DFT results

r²SCAN run on Rh (Fm-3m), C-O pair (interstitial C and interstitial O), 108-site supercell (remark: not checked against measurements; may not be converged with the cell's size; only an order of magnitude, with no vibrational entropy) finished: log₁₀ K_pair at 100 °C (dilute-limit equilibrium ratio of pair concentration to the product of isolated-solute concentrations, all per host atom) = 1.4, log₁₀ K_pair at 400 °C (dilute-limit equilibrium ratio of pair concentration to the product of isolated-solute concentrations, all per host atom) = 1.3
RPBE on rescaled r2SCAN geometries run on molybdenum (Im-3m), Al_Mo–P_Mo defect pair, 108-site supercell (remark: not checked against measurements; may not be converged with the k-mesh; only an order of magnitude, with no vibrational entropy) finished: log₁₀ K_pair at 100 °C (dilute-limit equilibrium ratio of pair concentration to the product of isolated-solute concentrations, all per host atom) = 1.7, log₁₀ K_pair at 400 °C (dilute-limit equilibrium ratio of pair concentration to the product of isolated-solute concentrations, all per host atom) = 1.6
PBEsol on rescaled r2SCAN geometries run on copper (Fm-3m), Al_Cu–Co_Cu defect pair, 108-site supercell (remark: not checked against measurements; only an order of magnitude, with no vibrational entropy) finished: log₁₀ K_pair at 100 °C (dilute-limit equilibrium ratio of pair concentration to the product of isolated-solute concentrations, all per host atom) = 3.0, log₁₀ K_pair at 400 °C (dilute-limit equilibrium ratio of pair concentration to the product of isolated-solute concentrations, all per host atom) = 2.3
RPBE on rescaled r2SCAN geometries run on ruthenium aluminide (Pm-3m), pair of substitutional copper (replacing ruthenium) and interstitial oxygen atoms, CsCl type structure, 108-site supercell (remark: not checked against measurements; the interaction reaches far, so further shells and periodic images may matter; only an order of magnitude, with no vibrational entropy) finished: log₁₀ K_pair at 100 °C (dilute-limit equilibrium ratio of pair concentration to the product of isolated-solute concentrations, all per host atom) = 2.7, log₁₀ K_pair at 400 °C (dilute-limit equilibrium ratio of pair concentration to the product of isolated-solute concentrations, all per host atom) = 1.9